| compound | case | theory | result |
|---|---|---|---|
| the transition state of the gas-phase protolysis Al(C2H5)(OH)2 + H2O → Al(OH)3 + C2H6 | singlet path | ωB97X-D3(BJ) | distance between the H and C atoms of the bond being made 1.51 Å; Mayer bond order between the bond-forming H and C atoms 0.32 |
| entrance-channel complex of the gas-phase Ta(CH3)(OH)2Cl2 + H2O → Ta(OH)3Cl2 + CH4 protolysis | spin multiplicity 1 | ωB97X-D3(BJ) | H–C distance (bond formed in the reaction) 2.67 Å; MBO(H–C) for the bond formed during the reaction 0.00 |
| entrance-channel complex of the gas-phase Pt(CH3)F(CO)2 + HF → PtF2(CO)2 + CH4 protolysis | spin multiplicity 1 | ωB97X-D3(BJ) | H–C distance (bond formed in the reaction) 4.12 Å; MBO(H–C) for the bond formed during the reaction 0.00 |
| transition state of the gas-phase protolysis Pt(MeCp)(CH3)3 + HBr → Pt(CH3)3Br + MeCpH | singlet path; MeCpH: 1-methylcyclopentadiene | ωB97X-D3(BJ) | distance between the H and C atoms of the bond being made 1.22 Å; Mayer bond order between the bond-forming H and C atoms 0.61 |
| the product complex of the gas-phase protolysis RuCp2 + CH3C(O)OH → Ru(CH3C(O)O)Cp + CpH | singlet | ωB97X-D3(BJ) | H–C distance (bond formed in the reaction) 1.11 Å; MBO(H–C) for the bond formed during the reaction 0.92 |
| the transition state of the gas-phase protolysis Al(CH3CH(CH3)O)(CH3)I + HI → Al(CH3CH(CH3)O)I2 + CH4 | singlet path | ωB97X-D3(BJ) | distance between the H and C atoms of the bond being made 1.67 Å; Mayer bond order between the bond-forming H and C atoms 0.18 |
| Al(C2H5)(CH3O)2 + CH3OH → Al(CH3O)3 + C2H6 TS (protolysis, gas phase) | S = 0 pathway | ωB97X-D3(BJ) | distance between the H and C atoms of the bond being made 1.49 Å; Mayer bond order between the bond-forming H and C atoms 0.35 |
| Si(CH3)4 + CH3SH → Si(CH3)3(SCH3) + CH4 TS (protolysis, gas phase) | S = 0 pathway | ωB97X-D3(BJ) | distance between the H and C atoms of the bond being made 1.28 Å; Mayer bond order between the bond-forming H and C atoms 0.48 |